Calculated properties

- ordered Ba0.5Sr0.5TiO3 (No. 123): DFT-PBE volume per atom 12.7 Å³ per atom
- PdTeSe (No. 156): DFT (LDA) mean density of states in a window of roughly ±0.2 eV centred on E_F 0.462 states/eV per atom
- Mn2NH (No. 166), in the Mn2NF lattice: DFT-r2SCAN net spin moment 2.31 μB per atom
- SeMoO6 (Cmmm): PET-MAD-S 1.6 (machine-learned potential) lowest zone-center optical phonon frequency (negative if imaginary) -186.5 cm⁻¹
- SnRuCa2O6 (No. 87): SevenNet-0 (machine-learned potential) (remark: without LO-TO splitting) highest Γ-point phonon frequency 733 cm⁻¹
- In2Ba6NF (No. 225), uniaxially strained by -2.4% along [001]: DFT-PBEsol mean density of states in a window of roughly ±0.2 eV centred on E_F 0.890 states/eV per atom, E_strain 2.155 meV per atom, σ_uniaxial (tensile > 0) -0.919 GPa
- InBiS2 (P3m1), at 6 GPa: PET-OMAD-S (machine-learned potential) volume per atom 23.4 Å³ per atom
- CuAu-I ordered In0.5Ga0.5As, (001) in-plane biaxial strain of -1.5%: PBE+D3(BJ) volume per atom 25.5 Å³ per atom